DFT results

r2SCAN+rVV10//rev-vdW-DF2 predicts that HCOOH* → COOH* + H* on EtCp-precovered Ir(111) (1.2 EtCp/nm²) (lateral cell area: 1.61 nm²) (remark: the same calculation in rev-vdW-DF2 missed its lab check on clean surfaces' barriers) has an activation barrier from the adsorbed reactant of 0.58 eV and a reverse activation barrier from the separately adsorbed products of 1.50 eV.
optB88-vdW//rev-vdW-DF2 gives the reaction MoCl5* → MoCl4* + Cl* on Mo(321) precovered with 10.8 NH per nm² (1.11 nm² cell) (remark: the same calculation in rev-vdW-DF2 missed its lab check on clean surfaces' barriers; the layer rearranges into a higher form than its reference, and a lower one may exist; the saddle has no imaginary mode on a rigid slab) an activation barrier from the adsorbed reactant of 0.23 eV.
r2SCAN+rVV10//rev-vdW-DF2 predicts that the reaction Rh(acac)3* → Rh(CH$_{3}$C(O)CHC(CH$_{2}$)O)(acac)2* + H* on Rh(211) precovered with 5.6 O per nm² (1.78 nm² cell, acac: acetylacetonate) (remark: the same calculation in rev-vdW-DF2 missed its lab check on clean surfaces' barriers; the slab's lower magnetic state isn't used) has an activation barrier from the adsorbed reactant of 0.46 eV and an energy of the transition state less that on the clean surface, both relative to the gas of 1.78 eV.
RPBE//rev-vdW-DF2 gives the reaction Ru(cymene)(tmm)* → Ru(cyclo[C(C(CH3)2)CHCHC(CH3)CHCH])(tmm)* + H* on Ru(0001) precovered with 5.0 O per nm² (1.59 nm² cell, cymene: p-cymene, tmm: trimethylenemethane) (remark: the reactant is unbound in this method, so this means little) an activation barrier from the adsorbed reactant of 0.82 eV.